a-InGaZnO4, Zn atom (neighbours O at 1.91, 1.97, 2.07 and 2.11 Å; nearest metal Ga at 2.85 Å; 5.99 Å from the defect) at an O vacancy (charge +1; the missing O was bonded to 2 Ga and 1 Zn; nearest metals Ga at 1.1 Å, Zn at 2.1 Å, Ga at 2.8 Å, Ga at 3.0 Å and Ga at 3.2 Å) / HSE06 on r2SCAN geometries (remark: not checked against measurements; a learned potential made the glass; the isotropic part lacks core polarization; this form is never the stable one in HSE06) / A_iso(⁶⁷Zn) -6.8 MHz / smallest-magnitude principal value of the ⁶⁷Zn hyperfine tensor -1.7 MHz / ⁶⁷Zn hyperfine principal value (intermediate in magnitude) -8.8 MHz / principal ⁶⁷Zn hyperfine coupling constant of largest magnitude -9.8 MHz